Calculated properties

Formula & Symmetry & Method & Result \\
\hline
Ge2Sc & Fmmm & PBEsol & density of states within about 0.4 eV of the Fermi energy 0.655 states/eV per atom; orientationally averaged unscreened plasma frequency 6.410 eV; direction-averaged resistivity scaling figure of merit (ρ0λ) 9.020 10⁻¹⁶ Ω m² \\
V2Ir3In & P4/mmm & PBEsol & density of states within about 0.4 eV of the Fermi energy 0.872 states/eV per atom; maximum zone-centre vibrational frequency of the computational cell 309.2 cm^-1 \\
Ta2MnFeRu4 & I4/mmm & WC & density of states within about 0.4 eV of the Fermi energy 0.898 states/eV per atom; spin polarisation near the Fermi level -10.00 %; largest local magnetic moment (spin contribution) 3.233 μ_B \\
Fe2Al & P-3m1 & GAM & density of states within about 0.4 eV of the Fermi energy 0.560 states/eV per atom; spin polarisation near the Fermi level -39.17 %; largest local magnetic moment (spin contribution) 2.601 μ_B \\